{"formula": "a-InGaZnO4 at a low density of 5.53 g/cm³", "case": "O atom (bonded to 2 In and 1 Ga; 3.57 Å from the defect) at interstitial H (charge -1; as a hydroxyl; nearest metals Ga at 2.4 Å, In at 2.6 Å, In at 2.7 Å, Ga at 2.7 Å and Ga at 2.9 Å)", "xc": "r2SCAN", "remark": "such values missed their lab check; a learned potential made the glass; metals trap two of the electrons, and in HSE06 such forms are almost never as stable as charge +1", "¹⁷O QCC (C_Q) [MHz]": 3.36, "electric field gradient asymmetry parameter": 0.35}